First-principles data

We ran PBE on monoclinic Li3SbNi2O6 (C2/c, no. 15) (-0.75% (100) biaxial strain) and found that its magnetic moment per atom is 0.33 Bohr magnetons per atom. We ran LAK on rhombohedral GdYPt2Sn2 (R3m, no. 160) (fixed GdYPt2Bi2 cell) and found that its magnetic moment per atom is 1.36 Bohr magnetons per atom. When Li2NbOsO6 (R3) is calculated with WC, the magnetic moment per atom is 0.21 Bohr magnetons per atom. When FePtB2 (Amm2) is calculated with LDA, the magnetic moment per atom is 0.00 Bohr magnetons per atom. When a sheet of Cr3CoS4Br4 (-1.2% uniaxial strain along a shortest lattice vector) is calculated with PBEsol, the magnetic moment per atom is 0.75 Bohr magnetons per atom. When Fe6PtPd5 (P4/mmm) (-1.6% uniaxial strain along [100]) is calculated with PBE, the magnetic moment per atom is 1.62 Bohr magnetons per atom. When Co3NiSiPb (P3m1) (-0.5% uniaxial strain along [0001]) is calculated with r2SCAN+rVV10, the magnetic moment per atom is 0.61 Bohr magnetons per atom. When HoAuSn (F-43m) (+3% biaxial strain in the (001) plane) is calculated with r²SCAN, the magnetic moment per atom is 1.24 Bohr magnetons per atom.